Crystal  Space group  System  Functional  Remark  Result  measured
B33 HfNi  -  (001) facet, 10.2 Å thin film  SevenNet-0 (machine-learned potential)  -  surface energy σ 1.80 J/m^2  -
B1 yttrium(III) nitride  -  -  r2SCAN+rVV10  -  bulk modulus K 173 GPa  -
Sb4SeTe5  C2/m  sheet, 1 layer  HSE06@PBE  -  ionisation energy 5.07 eV  -
orthorhombic Fe-Cu-Pt-Ni compound Fe4Cu2PtNi  Amm2, #38  -  PET-OMat-S (machine-learned potential)  -  Hill-averaged shear modulus GH 65.93 GPa; Young's modulus E in the Hill approximation 174.4 GPa; maximum zone-centre vibrational frequency of the computational cell 265.6 1/cm; mixing enthalpy with respect to P-6m2 Fe6PtNi and P-6m2 Cu6PtNi -1.405 meV per atom; Poisson's ratio (Voigt–Reuss–Hill average) 0.323; polycrystalline P-wave velocity 4.965 km s⁻¹  -
aluminium arsenide  -  substitutional mercury on the aluminum site, 1 out of 27  PBE  -  cell parameter a 5.751 angstrom; ⟨dNN⟩ (dopant site, 4-fold coordination) 2.634 angstrom; volume change per atom 0.793 %  -
orthorhombic LaAsTe  Pnma, #62  (010) facet, 8.3 Å thin film  HSE06@PBE  -  computed minimum direct band gap 1.342 eV  -
trigonal ordered GaTe0.25Se0.125S0.625  P3m1, #156  -  PBE+D3(BJ)  -  cell volume per atom 23.9 Å^3/atom  -
beta-quartz silicon(IV) oxide  -  -  r2SCAN+D3(BJ)  -  computed Eg 6.27 eV  SiO2 (amorphous, fused silica): band gap 9.0 eV (298 K)
WC-type niobium(III) nitride  -  (11-20) facet, 5.9 Å thin film  PBEsol  -  WF 4.06 eV  NbN (phase not stated): work function 3.92 eV
tetragonal zirconium trialuminide  -  neutral antisite zirconium on the aluminum sublattice (site 1 of 3), Al-rich limit, 40-atom supercell  PBEsol  -  formation energy 3.84 eV  -
zinc-blende Sn0.5Ge0.5  -  -  LAK  -  N(E) within ~0.4 eV of EF 0.035 states/eV per atom  -
Sr2MnO4  I4/mmm  (001) surface, 6.3 Å film  PBE  not the ground state; doubtful  N(E) within ~0.2 eV of EF 0.089 states/eV per atom; spin polarisation of the electronic states near the Fermi level 99.79 %  -
4H-ZnS  P63mc  (11-20) surface, 5.8 Å film  RPBE  -  electron affinity χ 3.02 eV  ZnS (cubic, F-43m): electron affinity 3.9 eV (298 K)
monoclinic ordered InSe0.5S0.5  Cm, #8  -  PBE+D3(BJ)  -  cell volume per atom 27.8 Å^3/atom  -
trirutile magnesium ditantalate  -  (001) facet, 18.4 Å thin film  PBEsol  -  ionisation energy 7.45 eV  -
Heusler TiRu2Al  Fm-3m  Li substituting for Ru, 1 in 16  rev-vdW-DF2  doubtful: it includes the strain energy of another functional's geometry  substitution energy E_sub 0.98 eV  -